Simulation summary

Ta6CN5 (space group P-6m2) by hybrid DFT (HSE06) → volume 11 Å³/atom
CoNiGa$_{2}$Ge$_{2}$ (space group P-4m2) by DFT (r2SCAN) → volume 14 Å³/atom